Computed values

| Crystal | Space group | Functional | ΔEf [eV/atom] |
|---|---|---|---|
| InGa2S3 | Pnnm, No. 58 | r²SCAN+rVV10 | -0.73 |
| GaPHI | P3m1 | HSE06+D3 | -0.33 |